Calculated properties

InPt2La (P63/mmc, No. 194)
functional: r²SCAN
ω_p: 4.67 eV
v_F,rms: 6.21 ×10⁵ m/s
ρλ: 15.4 ×10⁻¹⁶ Ω m²
minimum plasma frequency: 3.93 eV
ħω_p (max): 5.00 eV
ρ × λ (best axis): 13.7 ×10⁻¹⁶ Ω m²

InNi6Cr (P4/mmm, No. 123)
functional: r²SCAN
mean atomic volume: 11.8 Å³/atom